Calculated properties

r²SCAN+rVV10 run on Me3Si-N(CH3)2 on the bare ZrN(100) surface, coverage 0.73 per nm², intact finished: shortest bond from adsorbate N to surface Zr = 2.62 Å, largest change in Si-N bond length on adsorption = 0.059 Å, largest change in C-N bond length on adsorption = 0.028 Å
optB88-vdW on rev-vdW-DF2 geometries run on bare (110)-oriented tantalum surface, ordered monolayer of the phosphonic acid C10H6F17O3P (R-PO(OH)2 → RPO3H* + ½ H2, R = 1H,1H,2H,2H-perfluorodecyl), 3.26 molecules per nm², 1 per cell (remark: this kind of calculation missed its lab check; such changes were mostly too negative; noisy by about 0.05 eV) finished: change in work function on coating = -2.16 eV
rev-vdW-DF2 + harmonic transition-state theory run on P migration at Pd(111) (toward the bulk), 1.7 P atoms/nm², from its most stable site up to 2.15 Å deep to that 2.15 to 4.3 Å deep (remark: not checked against measurements) finished: log10 of the rate constant in s⁻¹ (200 °C) = -22.1, log10 of the rate constant in s⁻¹ (300 °C) = -16.0, log10 of the rate constant in s⁻¹ (400 °C) = -11.7
r²SCAN+rVV10 run on InGaZnO₄ in non-crystalline form, reaction Ga-O + HCl → Ga-Cl + H-O of one molecule with one Ga-O bond, at one 1.91 Å bond picked for a low transition state and for a low product, with the attacked Ga bonded to 5 O, and the leaving O to 3 Ga at angles of 125° and 131° to the bond, before the molecule comes (remark: a learned potential made the glass) finished: Bader charge of the attacked Ga = 1.95 e, Bader charge of the leaving O = -1.31 e
r²SCAN run on rhombohedral GeTe (space group R3m), polar rhombohedral structure, in uniaxial strain normal to (0001), lateral lattice held finished: longitudinal modulus (at small strain) = 30 GPa
HSE run on BN (space group F-43m), C on B's site next to S on N's site, in its lowest form at each charge (remark: the pair may not be bound; not checked against measurements) finished: change in formation energy at a hydrostatic volume change of -1.5% (charge +2, Fermi level at the valence band top) = 320 meV, change in formation energy at a hydrostatic volume change of +1.5% (charge +2, Fermi level at the valence band top) = -312 meV, change in formation energy at -2% biaxial strain in the (001) plane in the most favourable orientation (charge +2, Fermi level at the valence band top) = 886 meV, change in formation energy at +2% biaxial strain in the (001) plane in the most favourable orientation (charge +2, Fermi level at the valence band top) = -274 meV, change in formation energy at -1% strain under uniaxial stress along [110] in the most favourable orientation (charge +2, Fermi level at the valence band top) = 273 meV, change in formation energy at +1% strain under uniaxial stress along [110] in the most favourable orientation (charge +2, Fermi level at the valence band top) = -70 meV
LC-ωPBE-D3(BJ)/SMD//B3LYP-D4 with no outer waters run on the aqueous conversion of [Ba(H2O)9]²⁺ (tricapped trigonal prismatic, singlet) to [Ba(H2O)8]²⁺ (square antiprismatic, singlet), balanced by liquid water (remark: not checked against measurements) finished: standard Gibbs energy change at 25 °C = -4.7 kJ/mol
r²SCAN+rVV10 run on monoclinic (P21/c) HfO2 with N on 3.12% of the anion sites and compensating vacancies on 1.56% of the O sites, clamped to the polar phase's (001) plane at 0% biaxial strain, in its own lowest orientation, Hf32O61N2 cell finished: density = 10.213 g/cm³, effective polar phonon frequency = 350 cm-1
DD-PBE0 on HSE06 geometries run on diamond (C), substitutional indium impurity (In_C), charge 0, spin 1/2, about C3v symmetry, nucleus: C with 3 C at 1.49 to 1.51 Å and 1 In at 1.89 Å, 3.11 Å from the atom with the most spin, mean of 3 alike finished: isotropic ¹³C hyperfine coupling a = 1.91 MHz, axial ¹³C hyperfine coupling b (A∥ = a + 2b) = 5.45 MHz, net spin on the atom (in its Voronoi cell) = 0.040 electrons
optB88-vdW//rev-vdW-DF2 run on surface reaction CH₂C(C)CH₂* → CH₂C(C)CH* + H* over η2-CuAl(001) (Al/Cu termination, b < c < a setting) (remark: the same calculation in rev-vdW-DF2 missed its lab check) finished: activation barrier from the adsorbed reactant = 1.89 eV
HSE run on alpha-quartz SiO₂ (space group P3₂21), carbon–potassium complex (C_O–Kᵢ), charge +1, spin 1, about C1 symmetry (remark: such values missed their lab check; not corrected for spin contamination) finished: zero-field splitting D (spin-spin part only) = 23857 MHz, size of the zero-field splitting E (spin-spin part only) = 199 MHz
r²SCAN+rVV10//rev-vdW-DF2 run on reaction AlH3(N(CH3)3)* → AlH2(N(CH3)3)* + H* on Al-terminated Al3Ta(110) precovered with 17.2 Al per nm², 1.4 nm² cell (remark: the same calculation in rev-vdW-DF2 missed its lab check on clean surfaces' barriers; the clean surface's value is doubtful) finished: energy of the transition state less that on the clean surface, both relative to the gas = 1.00 eV
r²SCAN+rVV10//rev-vdW-DF2 run on Al(CH₃)₂Cl(ad) → Al(CH₃)₂(ad) + Cl(ad) on Al/Ir-terminated IrAl(110) precovered with PF₃ at 2.9 × 10¹⁴ cm⁻², 1.02 nm² cell (remark: the same calculation in rev-vdW-DF2 missed its lab check on clean surfaces' barriers; no saddle was found on the path; the clean surface's value is doubtful) finished: energy of the proposed path's top less that on the clean surface, both relative to the gas = 0.15 eV
GGA-PBEsol run on perovskite BaTiO3 with 1 La for Ba and 1 K for Ba in 8 formula units, lowest arrangement found, stress-free, space group Cm (remark: not checked against measurements) finished: lowest zone-center optical phonon (40-atom cell, no LO-TO splitting) = 75 cm-1, highest zone-center optical phonon (40-atom cell, no LO-TO splitting) = 782 cm-1
r²SCAN run on B on Si's site with added H near the interface of SiO2 on Si(001) (model 3), 3.5 Å into the Si from interface 1 (remark: one site in one model; not checked against measurements) finished: binding energy (positive if bound) relative to interstitial H 8.3 Å into the Si (Fermi level at the VBM of Si) = 1.40 eV, binding energy (positive if bound) relative to interstitial H 8.3 Å into the Si (Fermi level at mid-gap of Si) = 1.40 eV, binding energy (positive if bound) relative to interstitial H 8.3 Å into the Si (Fermi level at the CBM of Si) = 1.04 eV
HSE run on oxygen vacancy (V_O) close to the interface between amorphous Al₂O₃ and amorphous SiO₂, 0.9 Å into the amorphous SiO2 from interface 1, total charge 0, reaction: Si-Si + a free H atom → Si• + H-Si, or a bridge of H (remark: one path at one site in one model; not checked against measurements) finished: reverse barrier = 0.36 eV
r²SCAN run on Si, substitutional technetium impurity (Tc_Si), net spin 1 μB at charge 0 and 0 μB at charge -1 (remark: this method missed its lab check) finished: transition level above valence band (0/-1) = 0.20 eV, transition level below conduction band (0/-1) = 0.58 eV; vs observed: Si (Fd-3m): defect level below the conduction band = 0.07 eV (for Tc, acceptor)
HSE06 on r²SCAN geometries run on SiC (space group P63mc), interstitial Ni at the Si core of the Frank partial of vacancy type, 4H polytype, Burgers vector 1/4[0001], line along ⟨11-20⟩, fault plane (0001), lowest core structure found, one defect per 12.3 Å of line (remark: not checked against measurements) finished: most stable charge state (at the core, Fermi level at mid-gap) = 1 e, most stable charge state (in the bulk, Fermi level at mid-gap) = 0.00 e, transition level above the bulk valence band (+2/+1, at the core) = 1.15 eV, transition level above the bulk valence band (+1/0, at the core) = 1.62 eV, transition level above the bulk valence band (+2/+1, in the bulk) = 0.38 eV, transition level above the bulk valence band (+1/0, in the bulk) = 0.70 eV
r²SCAN+rVV10 run on initially clean m-WO₃(001) with an adsorbed HCl density of 3.7 × 10¹⁴ cm⁻², reaction HCl(g) → HCl(surface, split or whole), 1.08 nm² cell (remark: not checked against measurements) finished: mean reaction energy (from zero up to this coverage) = -0.93 eV, mean reaction energy (from 2.8 per nm² up to this coverage) = -0.95 eV
LC-ωPBE-D3(BJ)/SMD//B3LYP-D4 run on bond-cleaving attack of HF, accompanied by H₃PO₄, on the Si–N bond of the Si3N4 cluster model Si(OH)F₂-NHSiH₃ in water, 3 further explicit waters, etchant at 1 mol/L, its parts already together, an alternative to the lowest path found, associative path (remark: this method missed its lab check; rough, as a constrained structure stands in for a saddle; ωB97M-V's Si-N barriers are far below those from measured etch rates) finished: Gibbs energy barrier at 25 °C (largest rise from the reactants or any minimum reached first) = 49.6 kJ/mol
r²SCAN on r²SCAN+rVV10 geometries run on bare (110)-oriented molybdenum surface, C atom (bonded to 3 H and C; C-C 1.52 Å) of intact adsorbed Hf(OEt)4, coverage 0.65 per nm² (remark: a charge-transfer final state, so the main line may lie higher) finished: Bader charge of C (with the core hole, counting its charge) = -1.11 e, adsorbate's gain of Bader electrons with the core hole (which overstates the charge transfer) = 0.43
r²SCAN run on dangling bond on a Ga atom back-bonded to two As and one O, near the interface between Al₂O₃ and In₀.₅Ga₀.₅As(001) terminated by cations, 0.5 Å into the In0.5Ga0.5As from interface 2, the lower cation-terminated (001) face of In0.5Ga0.5As against Al2O3, total charge 0, reaction: among the atoms of Ga-H + HCl, a step that breaks Ga-H, Al-O, Al-O and O-H and forms Ga-Cl, In-Cl and H-H (remark: one path at one site in one model; a more direct path may be much lower; a route with other bond changes is lower; the top is that of another move than the named bonds'; the start was held apart, and is no minimum; more than one step, with one saddle converged; the path dips below its start; the start differs between HSE06 and r2SCAN; only H's modes are counted, with one too many at the saddle; not checked against measurements) finished: zero-point correction to the forward barrier (with hydrogen) = 0.130 eV, zero-point correction to the forward barrier (with deuterium) = 0.092 eV, zero-point correction to the reverse barrier (with hydrogen) = 0.121 eV, zero-point correction to the reverse barrier (with deuterium) = 0.086 eV, zero-point correction to the reaction energy (with hydrogen) = 0.010 eV, zero-point correction to the reaction energy (with deuterium) = 0.007 eV
binary-encounter-Bethe (BEB) theory on Hartree-Fock orbitals with an ωB97M-V threshold run on gaseous P(NEtMe)2(OH), name: bis(ethylmethylamino)(hydroxy)phosphine (remark: not checked against measurements) finished: electron energy at the peak of the ionization cross section = 78 eV
HSE06 on r²SCAN+rVV10 geometries run on polar Pca2₁ phase of HfO₂ with 3.12 cat.% Si and 3.12 cat.% Ti, stress-free, one quasi-random Hf30SiTiO64 cell, uniform polarization reversal with the polar and spacer layers swapping roles finished: theoretical band gap (at the transition state) = 5.08 eV